First-principles data

Within HSE06, orthorhombic Au2ZnSiS4 (#31) (-3.6% biaxial strain in the (001) plane) is found to have a cell volume per atom of 20.7 A^3/atom.